| crystal | case | functional | longest C–X distance (X = first-shell neighbor) [Å] | average lateral strain [%] |
|---|---|---|---|---|
| orthorhombic W2C | ε_[001] = -1.6%, uniaxial | DFT (PBEsol) | 2.111 | 0.499 |